Simulation summary

Compound & Symmetry & System & Functional & Remark & Result \\
\hline
Sn5S4Se & R-3m & - & HISS+SOC & - & atomic volume 24.9 Å³ per atom \\
carbon disulfide & #15 & - & r2SCAN+D3(BJ) & - & atomic volume 26.5 Å³ per atom \\
C14 Be2W & - & - & DFT-LDA & - & atomic volume 10.1 Å³ per atom \\
MoV3C4 & #25 & - & DFT (r2SCAN) & without LO-TO splitting & highest Γ-point phonon frequency 700 cm^-1 \\
ordered PbSi0.5Ge1.5 & #156 & - & r2SCAN+rVV10 & - & density of states N(E) averaged over approximately E_F ± 0.4 eV 0.133 states/eV per atom \\
Hf2NbV5S12 & #1 & +1.2% (001) biaxial strain & DFT (r2SCAN) & - & atomic volume 20.2 Å³ per atom \\
WRuIrRh & Pmmm & - & DFT (r2SCAN) & - & λ 0.302; electronic MFP λ_e (T = 300 K) 12.91 nm \\
L21 MnIr2Al & - & - & DFT (r2SCAN) & - & atomic volume 13.7 Å³ per atom \\
ordered Ba0.5Sr0.5Ni2 & #71 & - & DFT (PBEsol) & - & atomic volume 20.0 Å³ per atom \\
HfRuRhGa & F-43m & +4.5% biaxial strain in the (001) plane & PET-OMat-S (machine-learned potential) & - & atomic volume 16.3 Å³ per atom \\
Ga4PAs2Sb & #121 & - & DFT (r2SCAN) & - & lowest optical phonon frequency at Γ (imaginary shown as negative) 77.87 cm^-1; lattice thermal conductivity at 300 K, averaged over x, y and z 25.75 W m-1 K-1; basal-plane (⊥ c) lattice thermal conductivity at T = 300 K 26.10 W m-1 K-1; c-axis component of the lattice thermal conductivity tensor at 300 K 25.05 W m-1 K-1; isotropic average of the lattice thermal conductivity tensor at 300 K in the absence of isotopic disorder 26.36 W m-1 K-1 \\
MgCuPtAl & F-43m & - & DFT (PBEsol) & without LO-TO splitting & highest Γ-point phonon frequency 317 cm^-1 \\
LaPtSn & P-6m2 & -2.4% biaxial strain in the (11-20) plane & PET-MAD-S 1.6 (machine-learned potential) & without LO-TO splitting & highest Γ-point phonon frequency 177 cm^-1 \\
ordered Sc0.5Al0.5N & #115 & -2% (001) biaxial strain & GW (G0W0 from HSE06) & doubtful: the pseudopotential, basis or grid may have caused an error & theoretical direct band gap 4.773 eV \\
WV2C2 & #166 & - & DFT (r2SCAN) & - & heat of formation -0.33 eV/atom \\
BaCaOTe & #186 & - & DFT (PBEsol) & without LO-TO splitting & highest Γ-point phonon frequency 539 cm^-1 \\